DFT results

With PBEsol on HSE06 geometries, we obtain for an interstitial oxygen atom next to an interstitial oxygen atom in 4H-CSi [P6₃mc] (4H polytype, charge +1, spin 1/2, about Cs symmetry, nucleus: Si with 4 C at 1.81 to 1.89 Å, 1.81 Å from the atom with the most spin, mean of 2 alike) (remark: this charge is never the stable one; the isotropic part lacks core polarization) an isotropic HFCC of ²⁹Si of 16.2 MHz and an anisotropic HF interaction constant b for ²⁹Si (defined by A∥ = a + 2b) of 0.71 MHz.